r²SCAN+D4 predicts that GeSbSe (P222_1) has an atomic volume of 29.2 Å3/atom.